Calculated properties

* MgZrGe₂O₇ in C2: rev-vdW-DF2 computed largest energy gap near the Fermi level 4.225 eV, computed E_LUMO − E_HOMO 4.225 eV
* Mg₄IrRh₃ in R3̄m, neutral Ir-site vacancy, 32-atom cell: r2SCAN mean outward displacement of first-shell atoms from the defect site -0.012 Å, largest displacement magnitude among host-lattice atoms 0.034 Å
* Ge₂HfTiO₆ in R3m, (112̄0) surface plane, 11.2 Å film: HISS computed lowest direct bandgap 2.728 eV
* Ba₂ZrTiO₆ in Fm3̄m, neutral Ba on the Ti site, 40-atom cell, from the pure elements: HSE06 (remark: doubtful: it includes the strain energy of another functional's geometry) formation energy 10.42 eV
* Zn4STe3 in Cm, Al substituting for Zn (site 4 of 4), 12.5% Al: r2SCAN a-axis lattice constant 13.81 Å, unit-cell parameter b 4.277 Å, lattice constant c 7.338 Å, average distance from the impurity site to the 4 nearest atoms 2.584 Å, change in cell volume per atom 2.106 %
* Ga₅ScN₆ in Pmm2: r2SCANh computed energy band gap 3.09 eV
* InSnSb in P63mc: r2SCAN average volume per atom 29.9 Å³ per atom
* Ti₆In₂N in P3̄m1, (101̄0) surface plane, 20.4 Å film: r2SCAN mean nearest-neighbour distance 2.265 Å, film thickness (nucleus to nucleus) 18.98 Å, closest atom–atom distance 2.012 Å
* Li4ScIn3Te8 in C2/m: r2SCAN hole conductivity effective mass (directional harmonic mean) 0.418 m₀, formation energy referenced to the Pnnm phases of LiScTe₂ and LiInTe₂ 8.455 meV atom⁻¹
* PtAu3In2 in C2/m, (100) surface, 6.3 Å film: LDA (remark: doubtful: it includes the strain energy of another functional's geometry) E_surf 1.33 J/m²
* Pb₄S₂SeTe in R3̄m: HSE06 enthalpy of formation -0.54 eV/atom
* BaV2F12 in P1: vdW-DF (remark: doubtful) hole conductivity effective mass (directional harmonic mean) 8.176 m₀
* BiSbSeTe₂ in Cm, Ge replacing Bi (next to 3 Se and 3 Te), 1 in 6: r2SCAN+D3(BJ) a-axis lattice constant 7.315 Å, unit-cell parameter b 4.194 Å, lattice constant c 20.43 Å, average distance from the impurity site to the 6 nearest atoms 2.989 Å, change in cell volume per atom -1.907 %
* ordered Sb₂Se₀.₅Te₂.₅ in P2/m: HSE06+D3 computed energy band gap 0.34 eV
* Cs3Rb2I5 in C2/m, (100) surface, 22.9 Å film: PBEsol conduction band minimum below the vacuum level 1.83 eV
* Pb5Se4Te in Immm, (001) surface, 10.9 Å film: PBEsol E_vac − EF 4.55 eV